Computed values

Calculations on wurtzite CuCl (No. 186) with r2SCAN yield a ρ of 4.28 g/cm3, a decomposition energy (negative if stable) of 53 meV/atom and a cohesive energy per atom of 3.15 eV/atom. Experimentally, CuCl (F-43m) has a cohesive energy of 3.16 eV per atom (heats of formation). Experimentally, CuCl (nantokite, F-43m) has a density of 4.136 g/cm³ (298 K).
With PBEsol, we obtain for Mg₄HfSnC₂N₈ (No. 10) a ρ of 5.05 g/cm3 and a decomposition energy (negative if stable) of 42 meV/atom.
With r2SCAN, we obtain for GaN a ρ of 6.11 g/cm3, a decomposition energy (negative if stable) of -646 meV/atom and a cohesive energy per atom of 4.47 eV/atom. Experiment gives it a density of 6.07 g/cm³ (hexagonal) and a cohesive energy of 4.48 eV per atom (wurtzite).
With r2SCAN+rVV10, we obtain for Ba3ZrS5 (P4/mmm) a ρ of 4.15 g/cm3, a decomposition energy (negative if stable) of 40 meV/atom and a cohesive energy per atom of 5.37 eV/atom.